Calculated properties

formula  symmetry  system  theory  remark  electron affinity (EA) [eV]  lab value
LiVTiSe4  Cm  (010) surface, 6.9 Å film  PBEsol  -  5.06  -
HfSnPtSe6  -  sheet  HSE06  -  4.66  -
monoclinic CaBiO3  P21/c  (010) slab, t_film = 6.0 Å  HSE06  -  3.98  -
tetragonal PbSnSe2  P4/nmm  (100) slab, t_film = 6.5 Å  HISS  -  4.00  -
rhombohedral HoOF  R-3m  (0001) slab, t_film = 6.3 Å  HSE06  -  1.47  -
tetragonal Rb4GaI5  I4  (100) slab, t_film = 16.9 Å  PBEsol  -  1.89  -
tetragonal Sr2CoTcO6  I4/m  (100) slab, t_film = 8.2 Å  HSE06  not the ground state  4.02  -
rhombohedral MgPbS2  R-3m  (11-20) slab, t_film = 9.7 Å  N12  -  3.24  -
rhombohedral ZrS2  R-3m  2D sheet, 3L  LDA  -  5.76  -
monoclinic Cu2HfSe3  P21/m  2D sheet, 2L  vdW-DF-C09  -  4.51  -
tetragonal RaAgSF  P4/nmm  (100) slab, t_film = 8.6 Å  HISS+SOC  -  2.08  -
WMoTeS2Se  -  2D sheet  PBE0@PBE  doubtful  3.99  -
rhombohedral CuBiS2  R-3m  (11-20) slab, t_film = 8.3 Å  HLE16  -  4.15  -
trigonal HgSnSe  P3m1  (11-20) slab, t_film = 6.2 Å  TASK  -  2.81  -
tetragonal SnS  P4/nmm  (001) slab, t_film = 17.2 Å  optB86b-vdW  -  3.62  SnS (Pnma): electron affinity = 3.65 eV (single crystal, 300 K, XPS and IPES)
ZnMoO4  -  2D sheet  HSE06  -  4.27  -
CsHSe  -  (100) film, about 10 Å thick (on the ordered crystal's own axes), with Na for the outermost Cs  r2SCAN  -  2.12  -
monoclinic In3Al2PSb4  Cm  (010) slab, t_film = 8.8 Å  r2SCAN  -  3.87  -
Sb2Te5  C2/m  sheet, 3 layers  HSE06+D3(BJ)  doubtful: the result may have an error that comes from the set-up or the analysis  4.35  -
monoclinic Hf2S3Se  P21/m  2D sheet, 3L  HSE06+D3  -  4.98  -
tetragonal Ga2Te5  I4/m  (101) slab, t_film = 20.6 Å  rMGGAC  -  3.95  -
Cd2SnGeP4  I-4  (100) surface, 8.7 Å film  r2SCAN  -  4.16  -
trigonal RbLiGeF6  P312  (11-20) slab, t_film = 10.4 Å  HSE06  -  2.60  -
PbBiO2Cl  Cmcm  (110) surface, 15.3 Å film  r2SCAN  -  2.86  -
GdFeO3-type YVO3  -  (001) slab, t_film = 5.2 Å  HSE06  -  2.45  -
orthorhombic BaSrMgAs2  Cmc21  (100) slab, t_film = 9.0 Å  HSE06  -  2.62  -
chalcopyrite LiAlTe2  -  (110) slab, t_film = 6.7 Å  LAK  -  3.50  -
CuHgSI  Pna21  (010) surface, 8.3 Å film  GAM  -  4.10  -
monoclinic Al2O3  P21/c  (001) slab, t_film = 7.5 Å  PBEsol  -  4.24  Al2O3 (phase not stated): electron affinity = 1 eV
monoclinic RhSbO4  P21/c  (010) slab, t_film = 6.9 Å  r2SCAN+rVV10  -  5.75  -
tetragonal Ba4SbTe2Br  I4/mmm  (100) slab, t_film = 6.9 Å  LDA  -  2.70  -
tetragonal La2Hf2O5Se2  I4/mmm  (101) slab, t_film = 8.0 Å  r2SCAN+rVV10  -  2.06  -